First-principles data

Mo6SnS8 (space group #148) by DFT (PBEsol) -> London penetration depth without defects 146 nm, coherence length without defects 14 nm, spread of the superconducting gap over the Fermi surface 14 %